First-principles data

1. Si(111), with one H on each top Si atom, then modified (H replaced by F: 7.8 per nm²), recoil ejection of SiF from the surface, kick along the outward normal to the group SiF as a whole, which has 3 Si-Si bonds to the surface and whose Si lies 1.61 Å below the highest atom, 1.15 nm² cell at 0 K: HSE06 on r2SCAN geometries (remark: the same calculation in r2SCAN missed its lab check on differences between elements' cohesive energies) single-point removal energy of neutral SiF with no geometry optimization 6.21 eV
2. clean Ge(001)-2×1, reaction PH3(g) → PH2* + H* (dissociative adsorption; PH2 goes to the Si atom and H to the Ge atom) at the two atoms of one dimer (bare Ge and bare Si), 2.56 nm² cell: r2SCAN+rVV10 R(P-Si) in the transition-state geometry, new bond 2.28 Å, R(H-Ge) in the transition-state geometry, new bond 1.97 Å, transition-state interatomic distance of the P–H bond broken in the reaction 1.62 Å, lower bound on the magnitude of the imaginary frequency at the transition state 876 1/cm
3. amorphous Si₃N₄ with surface densities of 4.3 NH₂ and 4.3 NH per nm², MoO2Cl2 adsorbed on a full inhibitor layer of acetylacetone (enol) (bound by Hacac + NH2* → C5H7O2* + NH3; 3.4 per nm²), surface cell area 1.16 nm²: rev-vdW-DF2//r2SCAN+rVV10 (remark: not checked against measurements; one patch of a glass that a learned potential made; the slab has a lower form) molecular ΔE_ads (negative for binding) -0.84 eV
4. tetragonal BaTiO₃ (space group No. 99), point defect Crᵢ: DFT-r2SCAN (remark: the perfect host is probably unstable at 0 K; a lower state may be missing) number of unpaired electrons in the +6 charge state 0.0, number of unpaired electrons in the +5 charge state 1, number of unpaired electrons in the +4 charge state 2, number of unpaired electrons in the +3 charge state 3, number of unpaired electrons in the +2 charge state 4, on-site magnetic moment of Cr in the +5 charge state, integrated over the PAW sphere 0.95 μB
5. pair of neutral Sr and Lu atoms in vacuum, lowest electronic state found, relative to the separated-atom limit: scalar-relativistic r2SCAN (remark: not checked against measurements) E_int at R = 2.4 Å 1.171 eV, E_int at R = 2.6 Å 0.341 eV, E_int at R = 2.8 Å -0.148 eV, E_int at R = 3 Å -0.388 eV
6. TiCl₄ on unpassivated, bare W(110), molecularly adsorbed at 0.88 per nm²: vdW-DF2 (remark: at best metastable, as a reacted form is lower in r2SCAN+rVV10) shortest bond from adsorbate Ti to surface W 2.79 Å
7. gas-phase reaction InMe2(NEtMe) → InMe(NEtMe) + Me: a collision-limit estimate on r2SCAN-D4//PBE0-D3(BJ) (remark: not checked against measurements) log₁₀ of the upper-bound high-pressure-limit rate coefficient in s⁻¹ at 200 °C -8.4, log₁₀ of the upper-bound high-pressure-limit rate coefficient in s⁻¹ at 300 °C -3.8, log₁₀ of the upper-bound high-pressure-limit rate coefficient in s⁻¹ at 400 °C -0.5
8. a-In-Zn-O (In:Zn = 1:2) containing an H_i defect, charge +1, hydroxyl O bonded to Zn at 2.03 and 2.05 Å and In at 2.26 Å, next O at 2.29 Å from H: DFT-r2SCAN (remark: a learned potential made the glass; this method's wavenumbers just missed their lab check) harmonic ν(O-H) 3670 1/cm, oxygen–hydrogen bond length 0.969 Å, q_Bader(H) 0.56 e
9. pair of neutral W and Bi atoms in vacuum, lowest state found, positive when the dipole vector (− to +) points toward Bi: scalar-relativistic r2SCAN dipole at 1.6 Å internuclear separation 0.11 D, dipole at 1.8 Å internuclear separation -1.24 D, dipole at 2 Å internuclear separation -2.08 D, dipole at 2.2 Å internuclear separation -2.46 D, dipole at 2.4 Å internuclear separation -2.58 D
10. [SiF₅(OH)]²⁻ dianion in the aqueous phase, singlet octahedral complex: ωB97M-V/SMD//B3LYP-D4 with no outer waters intrinsic atomic orbital (IAO) charge of the Si atom 1.98 e, average intrinsic atomic orbital (IAO) charge per F ligand -0.67 e, IAO charge on the hydroxide ligand -0.61 e, IAO charge on the most positive H 0.376 e
11. CaPdIn₂ (space group No. 63), r²SCAN meta-GGA geometry, axes labelled b, c, a from longest to shortest: LAK + Boltzmann transport with a constant mean free path (remark: the same calculation in r2SCAN missed its lab check) apparent carrier concentration from the magnitude of the mean Hall coefficient at 295 K 7.07 ×10²² cm⁻³, μ_H(295 K) per nm of mean free path 0.562 cm²/(V s)
12. Ru(Me-amd)(CO)2 adsorbed on Ru(10-15), Me-amd: N,N'-dimethylacetamidinate: rev-vdW-DF2 (remark: this method missed its lab check) reaction energy of formation from solid ruthenium and the gases CH₄, NH₃, H₂O and H₂ 4.01 eV